compound & space group & system & functional & remark & defect formation energy [eV] \\
\hline
Y8P3S4 & C2/m & neutral Y vacancy (next to 2 P and 3 S), 30-atom cell, from the pure elements & vdW-DF3-opt1 & doubtful: it includes the strain energy of another functional's geometry & 3.06 \\
RuZnSn4 & I4/mcm & neutral missing zinc atom, 24-atom cell, from the pure elements & r2SCAN & doubtful & -0.08 \\